1. monoclinic Cs2B2S3O13 (No. 14): r2SCAN hole effective mass along c 6.5 m_e
2. monoclinic SrCuRuO6 (No. 5): r2SCAN+U theoretical min. direct gap 0.05 eV
3. rhombohedral La6HfO12 (No. 148): r2SCAN density of states at the Fermi level with spin-orbit coupling 0.48 per eV per atom, E_coh (SOC) 6.79 eV/atom
4. triclinic Bi2Se4Cl7 (No. 2): r2SCAN + spin-orbit coupling hole-band spin splitting 0.00 meV, valence-band spin-splitting strength α_v 0.00 eV Å, spin-splitting energy ΔE (CB) 0.00 meV, spin-splitting parameter α of the conduction band 0.00 eV Å